First-principles data

According to rev-vdW-DF2, AuFeI₄ (space group I-4) (on the lattice of AgFeI4) has an electronic DOS in a window of about ±0.2 eV centered on the Fermi energy of 0.310 states/eV per atom, a spin polarization ratio near the Fermi energy of 2.49 % and a largest local magnetic moment (spin contribution) of 3.446 Bohr magnetons.
According to PBEsol, Cs₂CaCdP₂ (space group P-4m2) has a C13 of 14.84 GPa, a C33 of 30.97 GPa, a C44 of 11.99 GPa, a Poisson's ratio (Hill) of 0.238, a longitudinal sound speed in the polycrystalline material of 3.245 km/s and a vt (polycrystal) of 1.903 km/s.
At the PBEsol level, MnBeZn2O4 (space group I-42m) shows a largest local magnetic moment (spin contribution) of 4.020 Bohr magnetons.
According to r2SCAN, CaY₂Te₃ (space group P-3m1) (remark: doubtful) has an intrinsic resistivity at 300 K of 105 uOhm cm.
According to HSE06, VNbMoP₃ (space group R3) (-0.8% biaxial strain in the (0001) plane) has an electronic DOS in a window of about ±0.2 eV centered on the Fermi energy of 0.408 states/eV per atom, an elastic strain energy of 1.796 meV per atom and an avg. in-plane stress (+ = tension) of -2.424 GPa.
At the HSE06 level, Pd₃Cu₅ (space group Cmmm) (+0.8% uniaxial strain along [001]) shows an elastic strain energy of -0.130 meV per atom and a σ (uniaxial, tension positive) of -0.661 GPa.
According to RPA@r²SCAN, Bi2ScO4F (space group C2/m) has a formation energy of -2.3 eV/atom.
At the HISS level, NiCuSb₂ (space group P-3m1) (remark: without LO-TO splitting) shows a highest Γ-point phonon frequency of 227 cm⁻¹.
At the PBEsol+U level, HgZn7S8 (space group P3m1) shows a hole conductivity effective mass (directional harmonic mean) of 0.553 mₑ.
At the PBEsol level, Cu2Ga2Te3S (space group C2) (remark: without LO-TO splitting) shows a highest Γ-point phonon frequency of 304 cm⁻¹.
According to PET-OMAD-S (machine-learned potential), Hf₂TaMo₃ (space group Cmm2) has a formation energy of 0.1 eV/atom.
According to PBEsol, KAgTe (space group P4/nmm) has a formation energy of -0.6 eV/atom.
At the r²SCAN+D3(BJ) level, Na₄H₄TeS₃ (space group Cm) (remark: without LO-TO splitting) shows a highest Γ-point phonon frequency of 4310 cm⁻¹.
According to PET-OMAD-S (machine-learned potential), Ta₄Cu (space group Fmmm) (remark: without LO-TO splitting) has a highest Γ-point phonon frequency of 210 cm⁻¹.
At the PET-OMat-S (machine-learned potential) level, YHfPt₄Al₂ (space group P-6m2) shows a K0 of 146 GPa.
According to PET-OMat-S (machine-learned potential), Ni₃Ge (space group P6₃/mmc) (+2.4% uniaxial strain along [1-100]) has a mean atomic volume of 11 Å3/atom.
At the DD-RSH-CAM level, SrZrO₃ (space group R-3) shows a calculated band gap of 7.8 eV.
According to GFN1-xTB (tight binding), Ga₃AlN₄ (space group R3m) (+0.8% uniaxial strain along [11-20]) has an elastic strain energy of 0.355 meV per atom and a σ (uniaxial, tension positive) of 1.119 GPa.
According to GFN1-xTB (tight binding), GaAl₂PAs₂ (space group I-4m2) (+3.6% biaxial strain in the (001) plane) has a mean atomic volume of 23 Å3/atom.
According to PET-OMAD-S+D3(BJ) (machine-learned potential), NaCl-type BaTe (at 2 GPa) has an isotropic average of the lattice thermal conductivity tensor at 300 K of 12.32 W/mK and a directionally averaged lattice thermal conductivity at 300 K without isotope scattering of 12.57 W/mK.
According to r2SCAN, In3P2As (space group Pmn21) (remark: without LO-TO splitting) has a highest Γ-point phonon frequency of 334 cm⁻¹.
At the PET-MAD-S 1.6 (machine-learned potential) level, Ba₄ZnIn (space group P4/mmm) shows a K0 of 14 GPa.
At the r2SCAN level, Na₂CrSnI₆ (space group R3) shows a formation energy of -1.0 eV/atom.
At the HSE06 level, AgHg₂InSe₂S₂ (space group Fmm2) shows a calculated band gap of 0.7 eV.
At the HSE06 level, BaSr₃Pd (space group Pm-3m) shows an electronic DOS in a window of about ±0.2 eV centered on the Fermi energy of 0.686 states/eV per atom.
According to AM05, AgZn2InO4 (space group I-42m) has a mean atomic volume of 14 Å3/atom.
At the LDA level, KLiMgS2 (space group I-4m2) shows a mean atomic volume of 21 Å3/atom.
At the MS-PBEl level, Nb₂CoIr₃ (space group R-3m) (remark: doubtful) shows a mean atomic volume of 15 Å3/atom.
At the r2SCAN level, H₄PbNCl₃ (space group R3) (+2.25% shear strain between [1-100] and [0001]) shows a calculated band gap of 3.1 eV.
At the PBEsol level, BeZnGe2As4 (space group I-4) shows a hole conductivity effective mass (directional harmonic mean) of 0.124 mₑ, a G_Hill of 46.18 GPa, an aggregate Young's modulus Y (VRH) of 114.1 GPa, a C11 of 114.4 GPa and a C12 of 50.70 GPa.
According to PBEsol, LaRh₂ZnIn₂ (space group Cccm) (remark: doubtful) has an electronic DOS in a window of about ±0.4 eV centered on the Fermi energy of 0.665 states/eV per atom.
According to PBEsol, SrAu₂AgAl₂ (space group P-3m1) has a C33 of 89.17 GPa, a C44 of 29.91 GPa, a Drude ħω_p (rms average over x, y and z) of 5.170 eV, a basal-plane Drude plasma energy ħω_p of 6.221 eV, an intraband plasma frequency ωp (E ∥ c) of 1.664 eV and a direction-averaged ρλ of 16.92 10⁻¹⁶ Ω m².